Simulation summary

crystal & symmetry & case & method & remark & result \\
\hline
NbAl3 & I4/mmm & (103) surface, outer planes as cut: Al/Nb/Al/Al at depths of 0.0/0.6/1.2/1.7 Å, axes: 3.8 × 3.8 × 8.6 Å & optB88-vdW//rev-vdW-DF2 & not checked against measurements & E$_{surf}$ (at mid-range chemical potentials) 2.56 J/m² \\
dissociation of adsorbed MoCl$_{5}$ into adsorbed MoCl$_{4}$ and Cl on Mo(321) & - & - & rev-vdW-DF2 & the saddle has no imaginary mode on a rigid slab; it probably has a faster way to split; the saddle is mainly another motion than the bond's breaking; further bonds break past the saddle & Mo–Cl distance in the transition state, breaking bond 2.58 angstrom; net atomic Bader charges summed over the adsorbate in the transition state -1.80 e; zero-point energy contribution to the forward activation barrier -0.01 eV \\
product complex of the gas-phase protolysis Ni(CH2CHCH2)Cp + HCl → NiCpCl + CH3CHCH2 & - & S = 0 & PW6B95-D3(BJ)//ωB97X-D3(BJ) & not checked against measurements & ΔH(298 K) relative to separated reactants -93.3 kJ/mol \\
unsupported 6-cation-layer (001) slab cleaved from ferroelectric o-Hf$_{0.5}$Zr$_{0.5}$O$_{2}$ (Pca21) & - & polar axis c, Hf and Zr in alternate planes, 1×2 cell, with 2 × (OH⁻ added on the positive face and H⁺ added on the negative face), doped with 2 Y for Hf and 1 O vacancy per 53 Å² cell, dopants in the outermost cation layer at the polarization's negative face & LDA on r2SCAN+rVV10 geometries & the same calculation in r2SCAN+rVV10 missed its lab check; the doped film is only metastable with the dopants in the middle; includes a lasting rearrangement of the host with the dopants in the middle & segregation energy ΔE$_{seg}$ (zero for Y at the film centre, negative = more stable) -0.398 eV per Y \\
4H-SiC & P6$_{3}$mc & silicon divacancy, Si_h–Si_k site pair, M(q = -2) = 6 μ_B, M(q = -3) = 5 μ_B, metastable state for q = -2 and for q = -3 & r2SCAN + one-dimensional multiphonon theory with HSE06 coupling & the same atoms are lower as another defect; the pair isn't bound at some charges; from an extrapolated curve; such values missed their lab check badly, and real capture can be far faster & electron capture cross section by direct multiphonon emission at room temperature for the defect in charge state -2 1.6e-19 cm² \\
hydroxylated (101) face of α-cristobalite SiO$_{2}$ with 4.9 OH nm⁻² present as single silanols & - & band of the O-H stretch of weakly hydrogen-bonded OH bonded to Si (3 modes per cell) at the reacting site before the step O-H* + Hf(OMe)4 → O-Hf(OMe)3* + MeOH, lateral cell size 1.6 nm² & GGA-PBEsol & not checked against measurements; rough, from few k-points & total in-plane IR intensity per cell (both components added) 1600 km/mol \\
theta-CuAl$_{2}$ & - & aluminum-on-copper antisite defect & RPBE & not checked against measurements & relaxation volume 7.5 Å³; rate of change of formation energy with (001) in-plane biaxial tensile strain -52 meV/%; dE_f/dε (uniaxial stress ∥ [100], tensile ε > 0) -17 meV/% \\
the reaction SiHCH3* → CH3* + SiH* on Co(0001) & - & - & optB88-vdW//rev-vdW-DF2 & not checked against measurements & energy change of the surface reaction, each species adsorbed on its own 0.50 eV \\
VSi$_{2}$ & P6$_{2}$22 & (11$\bar{2}$1)-oriented surface, outer planes as cut: VSi2/VSi2/VSi/Si at depths of 0.0/0.4/0.7/0.8 Å & RPBE//rev-vdW-DF2 & not checked against measurements & E$_{surf}$ 1.76 J/m² \\
gas-phase reaction W(CO)5(PMe3) → W(CO)4(PMe3) + CO & - & - & ωB97M-V//PBE0-D3(BJ) & this method missed its lab check & BDE_298 188.6 kJ/mol; Gibbs free energy change of the reaction at 298 K and 1 bar 143 kJ/mol; Gibbs free energy change of the reaction at 500 K and 1 bar 110 kJ/mol; Gibbs free energy change of the reaction at 700 K and 1 bar 79 kJ/mol \\
AlMe2Cl/Si(100)-(2×1):F with one F on each dimer atom & - & not dissociated, surface concentration 0.85E14 cm-2 & rev-vdW-DF2//r2SCAN+rVV10 & not checked against measurements; at best metastable, as a reacted form is lower in r2SCAN+rVV10 & adsorption energy referenced to half a gas-phase [AlMe2Cl]2 molecule -0.13 eV \\
monoclinic ZrO$_{2}$ & - & platinum-for-zirconium substitution, energetically preferred configuration in each charge state & r²SCAN & not checked against measurements & charge-state -2 relaxation volume, Fermi level pinned to the valence band edge 5.4 Å³; relaxation volume for q = -2, E$_{F}$ at the CBM 5.1 Å³; change in formation energy per unit tensile biaxial strain in the (001) plane for charge state -2 with the Fermi level at the valence band maximum -189 meV/%; strain sensitivity of the charged-state formation energy at the VBM, q = -2, uniaxial tensile stress along [100], signed per unit tensile strain -75 meV/% \\
ferroelectric orthorhombic HfO$_{2}$ & - & interstitial silver, lowest-energy state along the hop path & GGA-PBEsol & a rival form or path lies close; not checked against measurements & minimum eigenvalue of the elastic dipole tensor P(q = +1), electron chemical potential at the VBM (positive for a defect that expands the host) 18.6 eV; middle principal elastic dipole moment at charge +1, Fermi level at VBM (sign convention: positive expands the crystal) 21.5 eV; largest principal value of the elastic dipole tensor in charge state +1 with the Fermi level at the VBM (positive for lattice expansion) 27.7 eV \\
reaction TaCl$_{5}$* + SiI$_{3}$* → TaCl$_{4}$* + SiClI$_{3}$* on the Si-terminated TaSi$_{2}$(10$\bar{1}$2) surface & - & - & harmonic transition-state theory on optB88-vdW//rev-vdW-DF2 & the same calculation in rev-vdW-DF2 missed its lab check on barriers; further bonds break past the saddle & 200 °C forward rate constant per site at unit coverages, log10(k/s⁻¹) 3.5; 300 °C forward rate constant per site at unit coverages, log10(k/s⁻¹) 5.0; 400 °C forward rate constant per site at unit coverages, log10(k/s⁻¹) 6.1; log10 of the reverse reaction rate per site in s⁻¹ at unit coverages and 300 °C 12.6 \\
the reaction Co(CO)3(NO)* → Co(CO)3* + NO* on Co/Si-terminated CoSi(100) precovered with 6.8 Cl per nm² & - & 1.17 nm² cell & rev-vdW-DF2 & this method missed its lab check on clean surfaces' barriers; the surface itself rearranges; the layer rearranges into a higher form than its reference, and a lower one may exist; the clean surface's value is doubtful & ΔΔE_TS (covered − clean, each vs. gas phase) 2.17 eV \\
*CCHCHCHCC → *CHCHCHC + *C2 on the Al-terminated (100) facet of RuAl & - & - & r2SCAN+rVV10//rev-vdW-DF2 & the same calculation in rev-vdW-DF2 missed its lab check & forward barrier E$_{a}$,fwd, referenced to the adsorbed reactant 0.83 eV \\
gas-phase reaction SbH2(iBu) → SbH3 + Me2C=CH2 & - & - & r2SCAN-D4//PBE0-D3(BJ) & not checked against measurements & enthalpy of reaction at 298 K 79.5 kJ/mol \\
Pt$_{2}$Si & I4/mmm & Si–vacancy pair on the Pt sublattice & r2SCAN + transition-state theory with r2SCAN vibrations & this method missed its lab check on diffusion in compounds; a lower path may exist & log10 of the defect diffusivity in the basal plane in cm²/s at 300 °C -10.3 \\
Al & Fm$\bar{3}$m & vanadium replacing aluminum at the intrinsic stacking fault on the (111) plane & r²SCAN & - & nearest-neighbour distance of V at the site closest to the fault plane 2.773 angstrom; nearest-neighbor distance of V far from the fault 2.778 angstrom; relaxation volume Ω$_{rel}$ in the bulk-like region distant from the fault -3.1 Å³ \\
Al$_{7}$BN$_{8}$ & Cm & gallium-for-aluminum substitution, ordered compound, not a random alloy, Wyckoff site 4b, 4 × N at d$_{avg}$ = 1.90 Å & DD-RSH-CAM & - & trap level E$_{t}$ − E$_{v}$ (3+/2+) 0.35 eV; trap depth E$_{c}$ − E$_{t}$ (3+/2+) 5.57 eV; trap level E$_{t}$ − E$_{v}$ (2+/0) 1.36 eV; trap depth E$_{c}$ − E$_{t}$ (2+/0) 4.56 eV \\
gaseous TeO2(OH)⁺ & - & rearranged, cation of: hydroxodioxotellurium & ωB97M-V//ωB97X-D3(BJ) & - & spin multiplicity of the ground state 1 \\
gas-phase electron-impact dissociative ionization e + AlH$_{2}$(OH) → AlH(OH)⁺ + H + 2e & - & - & B2GP-PLYP-D3(BJ)//ωB97X-D3(BJ) & not checked against measurements & thermochemical reaction threshold ΔE(0 K) 10.54 eV \\
HfO$_{2}$, orthorhombic Pbca, antipolar, V_O site fraction 3.12%, uncompensated & - & clamping: polar-phase (111) plane at -2% biaxial strain, orientation: lowest in energy for this phase, cell: Hf$_{32}$O$_{62}$ & LDA & not checked against measurements & pseudocubic short-axis length 4.915 angstrom; pseudocubic lattice parameter b$_{pc}$, with a$_{pc}$ ≤ b$_{pc}$ ≤ c$_{pc}$ 4.941 angstrom; longest edge of the pseudocubic cell 5.139 angstrom \\
Ni$_{3}$Te$_{2}$ & P2$_{1}$/m & DFT-r2SCAN optimised structure, b$_{0}$ < a$_{0}$ < c$_{0}$ & r2SCAN + spin-orbit coupling + Boltzmann transport with a constant relaxation time & the same calculation in r2SCAN missed its lab check on Hall coefficients for a constant mean free path; a component's sign depends on the scattering that is assumed & direction-averaged initial slope dρ_H/dB of the ordinary Hall resistivity at 295 K (negative if electron-like) 1.86 ×10⁻¹⁰ m³/C \\
amorphous Si$_{3}$N$_{4}$ surface with 4.3 NH$_{2}$ and 4.3 NH groups per nm² & - & surface Si atom (bonded to 4 N, and to N of the adsorbate; 1.7 Å below the adsorbate-free surface's top heavy atom) beside intact adsorbed pyridine, at a coverage of 0.86/nm² & r2SCAN+rVV10 & one small patch, and a learned potential made the glass; the surface is metastable, as it has a lower form & min. Si-N bond distance 1.75 angstrom; Si-N bond length (max) 1.84 angstrom; surface–adsorbate Si–N bond length 2.17 angstrom \\
an isolated pair of neutral Be and In atoms & - & lowest electronic state found, relative to the separate atoms & scalar-relativistic MP2 & not checked against measurements & interatomic potential at 0.4 Å 793.8 eV; interatomic potential at 0.45 Å 583.4 eV; interatomic potential at 0.5 Å 441.9 eV; interatomic potential at 0.6 Å 267.1 eV; interatomic potential at 0.7 Å 161.0 eV; interatomic potential at 0.8 Å 98.33 eV \\
amorphous phase of In-Ga-Zn-O with 1:3:2 cation stoichiometry & - & Zn atom (bonded to 4 O at 1.95 to 2.07 Å), quenched sample no. 2, free of defects & LAK on r2SCAN geometries & such values missed their lab check; a learned potential made the glass & zinc-67 quadrupolar coupling C_Q 17.3 MHz \\
Si(001)-(2×1):Cl & - & reaction BH3(g) + Cl* → BH2* + HCl(g) (exchange with a surface group; the two bonds swap partners) at a surface Ge atom next to Si, periodic cell with a 2.36 nm² cross section & RPBE//r2SCAN+rVV10 & not checked against measurements & E(TS) − E(adsorbed reactants) 1.97 eV; barrier height measured from the separated reactants 2.10 eV; reverse activation energy relative to the adsorbed products 1.66 eV; effective activation barrier E$_{eff}$ (maximum height of any state above any preceding state, desorption included) 2.10 eV \\
amorphous InGaZnO$_{4}$ with a low mass density of 4.75 g cm⁻³ & - & O atom (neighbours Ga at 1.84 Å (which has 4 O), Ga at 1.90 Å (4 O), In at 2.11 Å (4 O); 2.3 Å from the defect) at an O vacancy (charge +2; the missing O was bonded to 1 In and 2 Ga; nearest metals In at 2.5 Å, Ga at 2.6 Å, Ga at 2.8 Å, Zn at 3.3 Å and Zn at 3.3 Å), 1 eV broadening, energies calibrated against the measured ZnO peak & r2SCAN with a full core hole & such values missed their lab check; a learned potential made the glass & photon energy at which the O K-edge absorption cross section first reaches 0.25 Mb 531.99 eV; spectral centroid E$_{c}$ of the oxygen K-edge absorption in the range 528 to 548 eV 538.63 eV; X-ray absorption peak energy E$_{p}$ (O K edge, 1st of 3 peaks) 534.0 eV; O K-edge absorption peak energy (2nd of 3 peaks) 535.5 eV; position of the 3rd of 3 oxygen K-edge X-ray absorption peaks 538.8 eV \\
Si$_{2}$N$_{2}$O & Cmc2$_{1}$ & phosphorus-for-silicon substitution, charge 0, spin 1/2, about C1 symmetry, nucleus: N with 1 P at 1.70 Å and 2 Si at 1.73 to 1.75 Å, 1.7 Å from the atom with the most spin & PBEsol on HSE06 geometries & this charge is never the stable one & isotropic ¹⁴N hfcc 26.8 MHz; axial part b of the ¹⁴N hyperfine interaction (A∥ = a$_{iso}$ + 2b) 1.90 MHz; ¹⁴N nuclear quadrupole coupling constant -2.84 MHz; Voronoi spin population of the atom 0.048 electrons \\
amorphous phase of In-Ga-Zn-O with 3:1:2 cation stoichiometry & - & O atom (bonded to 2 Ga and 1 Zn at 1.82 to 2.00 Å), quenched sample no. 2, free of defects & HSE06 on r2SCAN geometries & such values missed their lab check; a learned potential made the glass & ¹⁷O quadrupolar coupling constant C_Q 5.69 MHz \\
oxygen vacancy in amorphous In–Zn–O (In:Zn = 2:1) & - & sample #5, 168 atoms & r²SCAN & a learned potential made the glass; not checked against measurements; corrected for the glass's own relaxation & long-range migration barrier from the lowest-energy site, charge state +2 1.01 eV \\